Calculated properties

formula & space group & case & functional & result \\
\hline
Cu$_{3}$NiSc$_{4}$ & P4/mmm & point defect V$_\text{Ni}^{0}$, 32-atom cell & r2SCAN+rVV10 & N(E) within ~0.4 eV of E$_{F}$ 0.698 states/eV per atom \\
HfZrCoNi & Amm2 & (110) surface, 3.8 Å film & r2SCAN meta-GGA & avg. NN distance r$_{NN}$ 2.375 Å; geometric slab thickness excluding atomic radii 2.440 Å; smallest interatomic separation 2.315 Å \\